Q: What does r2SCAN+U give for Y$_2$NiCoO$_6$ in R-3?
A: The density is 6.13 g/cm³ and the energy above competing phases is 49 meV/atom.